According to HSE06, carbon substituting for indium in zinc-blende InP [F-43m] (q = -1, with off-site relaxation of the carbon atom) (remark: rough, as its electronic state depends on the k-points) has a distance from C to P (the 3 nearest P among the neighbors of C and of its starting site) of 1.83 Å, a stretching force constant between C and P (the 3 nearest P among the neighbors of C and of its starting site) of 10.4 eV/Å², a distance from C to P (the 4th nearest P among the neighbors of C and of its starting site) of 3.27 Å and a stretching force constant between C and P (the 4th nearest P among the neighbors of C and of its starting site) of 0.4 eV/Å².